Simulation summary

monoclinic HfO2 (P21/c), Ca on Hf's site next to N on O's site, charge +2, spin 1/2, on the O site with 3 Hf at a mean 2.08 Å, about C1 symmetry, nucleus: O with 3 Hf at 2.05 to 2.12 Å, 2.59 Å from the atom with the most spin / PBEsol on HSE06 geometries / isotropic hyperfine interaction with the oxygen-17 nucleus -3.85 MHz / A_dip(¹⁷O) (A∥ = A_iso + 2A_dip) -4.66 MHz / ¹⁷O NQCC -0.78 MHz / spin density integrated over the atom's Voronoi cell 0.028 electrons
alpha-Al2O3 (R-3c), Zn on Al's site next to Zr on Al's site, charge +1, spin 1/2, about C1 symmetry, nucleus: O with 3 Al at 1.86 to 1.94 Å and 1 Zn at 2.20 Å, 2.7 Å from the atom with the most spin / r²SCAN on HSE06 geometries (remark: in a test radical the isotropic part was over 25% off the all-electron value) / isotropic hyperfine interaction with the oxygen-17 nucleus -5.17 MHz / A_dip(¹⁷O) (A∥ = A_iso + 2A_dip) -5.18 MHz